DFT results

Formula  Case  Functional  Remark  Result
gaseous MoOI2⁻  doublet, anion of: diiodooxomolybdenum  ωB97X-D3(BJ)  -  Hirshfeld charge of the molybdenum atom 0.18 e; Hirshfeld charge of the oxygen atom -0.39 e; Hirshfeld charge on each I atom -0.39 e; integrated spin density on the Mo atom (Hirshfeld partitioning) 0.92; integrated spin density on the O atom (Hirshfeld partitioning) -0.03; Hirshfeld spin population on each I atom 0.06
intrinsic stacking fault (ISF) on (111) in random fcc Cu₀.₈₃₃Ga₀.₁₆₇  no solute enrichment or depletion  RPBE on r²SCAN geometries  the same calculation in r2SCAN missed its lab check  stacking-fault energy γ_SF -6.2 mJ/m²
cation-codoped polar orthorhombic ZrO₂ containing La (12.5% of cation sites) and Nb (12.5% of cation sites)  fully relaxed, single Zr₂₄La₄Nb₄O₆₄ SQS  r²SCAN+rVV10  the polar phase is strongly distorted  mean atomic charge of La from Bader analysis 2.16 e; mean atomic charge of Zr from Bader analysis 2.69 e; mean atomic charge of Nb from Bader analysis 2.86 e; mean atomic charge of O from Bader analysis -1.32 e
gaseous bis(1-dimethylamino-2-methyl-2-propoxo)germanium (Ge(dmamp)2)  O atom (bonded to C and Ge; O-C 1.41 Å, O-Ge 1.88 Å), isolated-molecule calculation  PBEsol ΔSCF on r²SCAN+rVV10 geometries  -  binding energy E_b of the oxygen 1s level with respect to the vacuum level on a scale anchored to one measured peak 535.71 eV; ΔBE(O 1s) vs. gas-phase H₂O (reference O bonded to 2 H) -4.19 eV